DFT results

[r2SCAN linear response] Ca3Cu4O7 [Cmmm]: spin-wave velocity vsw from linear-response theory = 190.9 km s⁻¹